* ScRu2P2 in I4/mmm: HSE06 density of states within about 0.2 eV of the Fermi energy 0.286 states/eV per atom
* Ca$_5$Au$_2$ in P-1, Ca-site Hf (3-fold site), 1 out of 20: PET-OMat-S (machine-learned potential) substitutional energy 1.6 eV